Within r2SCAN with HSE06 band edges, a nitrogen dopant on a carbon site (NC) in monoclinic Y4C7 (P2_1/c) (4e site (0.21, 0.12, 0.95)) is found to have a (1+/0) donor level above the valence band of 1.17 eV and a (1+/0) donor level below the conduction band of 0.01 eV. Within r²SCAN, hexagonal Y10RhAl3(10-10) surface (P6_3/mmc) (terminated by a half layer of Y over Y) is found to have an isotropic surface stress f (tensile positive) of 1.3 N/m. Within r²SCAN, the (001) facet of tetragonal BeS (beryllium sulphide) (P4_2/mnm) (terminated by BeS over BeS, from the bulk band edges) is found to have an ionization potential of 6.52 eV. Within r2SCAN+U, monoclinic Sr7Mn4O12(010) surface (P2_1/c) (terminated by O over O, SrMn and O) is found to have an ESS − EV (filled surface states) of 0.10 eV, an offset of the empty surface band minimum below the bulk CBM of 1.52 eV and an isotropic surface stress f (tensile positive) of -1.3 N/m. Within r2SCAN+rVV10, triclinic YPSe3S (P-1) is found to have a computed minimum direct energy gap of 1.67 eV. Al on Ge's site in MgCdGe2As4 (I-4) (site 2b at 0 0 0.5, in the growth that favours it most) was studied in r2SCAN+rVV10 with HSE06 band edges, where its defect formation energy E^f for a mid-gap Fermi level equals 0.33 eV. Within r2SCAN+rVV10, monoclinic NiPt2Se6 (C2/m) is found to have an ionization potential of the 2D sheet of 5.69 eV, a depth of the monolayer conduction band minimum below the vacuum level of 4.89 eV, an out-of-plane distance between a layer's outermost nuclei of 2.68 angstrom, a bulk interlayer spacing of 5.70 angstrom and a shortest interlayer contact distance d_min of 3.69 angstrom. Within r2SCAN+rVV10, the (21-30) surface of wurtzite InAs (P63mc) (ending in InAs over InAs) is found to have an out-of-plane displacement of outer indium atoms (positive away from the slab centre) of -0.58 angstrom and an out-of-plane displacement of outer arsenic atoms (positive away from the slab centre) of 0.23 angstrom. Within r²SCAN, the (100) surface of U4Tc7Ge6 (Im-3m) (ending in Tc5Ge4 over Ge) is found to have an E_vac − EF of 4.43 eV. The (100) surface of Hf2ZrN (Cmmm) (ending in Hf2ZrN over Hf2ZrN) was studied in r²SCAN, where its out-of-plane displacement of outer zirconium atoms (positive away from the slab centre) equals -0.16 angstrom, its out-of-plane displacement of outer hafnium atoms (positive away from the slab centre) equals 0.01 angstrom and its out-of-plane displacement of outer nitrogen atoms (positive away from the slab centre) equals 0.15 angstrom. Within HSE, the (10-10) facet of hexagonal ScF3 (scandium trifluoride) (P6/mmm) (terminated by a half layer of ScF over 2 F, from the bulk band edges) is found to have a conduction band minimum below the vacuum level of 3.20 eV. tetragonal Ti2CrPt(101) surface (P4/mmm) (terminated by Cr over Ti) was studied in r²SCAN, where its E_vac − EF equals 3.73 eV. Within r2SCAN with HSE06 band edges, O vacancy in Y2OS2 (P21/c) (remark: further charges may be stable) is found to have a zero-phonon line energy E_ZPL for capture of a hole by the defect with charge +1 of 1.79 eV, a Franck-Condon shift dFC for capture of a hole by a center of charge +1 of 0.72 eV, an average vibrational quantum for hole capture by a center of charge +1 of 31 meV, a Huang–Rhys factor (lower bound) for hole capture in the +1 charge state of 23.5, a classical nonradiative hole-trapping barrier (defect charge +1 before capture) of 0.41 eV and a PL peak position for radiative hole capture by the +1 charge state of 1.08 eV. Within DD-RSH-CAM, an oxygen-site vacancy (VO) in orthorhombic Al2O3 (aluminium oxide) (Pna2_1) (Wyck. 4a, frac. coords. 0.02 0.17 0.14) is found to have a (2+/1+) double donor level above the valence band of 4.56 eV, a (2+/1+) double donor level below the conduction band of 4.52 eV, a (1+/0) donor level above the valence band of 4.72 eV, a (1+/0) donor level below the conduction band of 4.36 eV, a (0/1-) acceptor level above the valence band of 8.06 eV and a (0/1-) acceptor level below the conduction band of 1.02 eV. Within r2SCAN+rVV10, monoclinic Sr2GeS4 (P2_1/m) is found to have a ΔEf of -1.66 eV per atom. Within r²SCAN, thiospinel CuTi2S4(111) surface (Fd-3m) (terminated by a half layer of Ti over Cu) is found to have an out-of-plane displacement of outer titanium atoms (positive away from the slab centre) of -0.51 angstrom.